First-principles data

| Formula | Symmetry | Functional | Remark | Formation energy per atom [eV per atom] |
|---|---|---|---|---|
| TaRuCoNi | Pmmm | SOGGA | - | -0.27 |
| Al$_{7}$As$_{3}$Sb$_{4}$ | R3, #146 | PET-MAD-S 1.6 (machine-learned potential) | - | -0.39 |
| IrLaSi$_{2}$ | Cmcm, #63 | r²SCAN+rVV10+SOC | doubtful: it includes the strain energy of another functional's geometry | -1.00 |
| AsGa$_{6}$P$_{5}$ | C222, #21 | r2SCAN | - | -0.51 |